Q: What does DFT-PBEsol give for a free-standing 0.87 nm diameter [110] nanowire of Ni [Fm-3m] (14 atoms per repeat)?
A: The mean relative bond-length change Δd/d_0 on relaxing the ideal bulk-truncated structure is -1.4 % and the max. NW cross-sectional width (nucleus to nucleus) is 7.1 Å.

Task: estimate the DFT-r2SCAN result for a free-standing 1.32 nm diameter [111] nanowire of CoSi [P213] (98 atoms per repeat, as Co49Si49) (remark: magnetic here, unlike the bulk, perhaps spuriously).
Answer: mean relative bond-length change Δd/d_0 on relaxing the ideal bulk-truncated structure -0.5 % and max. NW cross-sectional width (nucleus to nucleus) 12.2 Å

Q: What does DFT-r2SCAN give for an unsupported Ø 0.44 nm nanowire with [10-10] axial orientation, made of NTa2 [P-3m1, #164] (modeled as a periodic Ta4N2 cell of 6 atoms) (remark: magnetic here, unlike the bulk, perhaps spuriously)?
A: The mean relative bond-length change Δd/d_0 on relaxing the ideal bulk-truncated structure is -2.5 % and the max. NW cross-sectional width (nucleus to nucleus) is 2.3 Å.

Task: estimate the DFT-r2SCAN result for an unsupported Ø 1.25 nm nanowire with [0001] axial orientation, made of Al3Pt2 [P-3m1, #164] (modeled as a periodic Al24Pt16 cell of 40 atoms).
Answer: mean relative bond-length change Δd/d_0 on relaxing the ideal bulk-truncated structure -1.0 % and max. NW cross-sectional width (nucleus to nucleus) 11.9 Å

Q: What does DFT-r2SCAN give for a free-standing 0.94 nm diameter [100] nanowire of Cu3Al [Pmmn] (with the a axis shorter than b, 24 atoms per repeat, as Al6Cu18)?
A: The mean relative bond-length change Δd/d_0 on relaxing the ideal bulk-truncated structure is -1.2 % and the max. NW cross-sectional width (nucleus to nucleus) is 7.8 Å.